Calculated properties

Task: estimate the PBE+U result for Cd2CrP2O9 in Cc.
Answer: max. atomic spin moment ms 2.180 μB

Task: estimate the LDA result for KMnH3 in Pm-3m.
Answer: max. atomic spin moment ms 3.969 μB

Q: What does HSE06 give for Hf2ZrVO8 in Cmmm (-3.6% (001) biaxial strain)?
A: The max. atomic spin moment ms is 0.987 μB.

Q: What does PBE+U give for Eu2Ni12SiP6 in P-6?
A: The max. atomic spin moment ms is 6.640 μB.

Task: estimate the PBE+U result for KLaCrO4 in Cmme.
Answer: max. atomic spin moment ms 2.100 μB

Q: What does LDA give for corundum-type Cr2O3 (+3.6% shear deformation between [11-20] and [1-100])?
A: The max. atomic spin moment ms is 2.175 μB, the strain energy is 2.173 meV atom⁻¹ and the τ_shear is 2.221 GPa.
In the lab, unstrained Cr2O3 (R-3c) shows an ordered moment of 2.76 μB (for Cr, extrapolated to 0 K).

Q: What does PBE+U give for Na6TiCr2F18 in P321?
A: The max. atomic spin moment ms is 2.000 μB.

Q: What does PBE give for EuSe in Fm-3m?
A: The max. atomic spin moment ms is 7.026 μB.
When EuSe (Fm-3m) is measured, the ordered moment is 6.96 μB (NaCl type, for Eu, extrapolated to 0 K).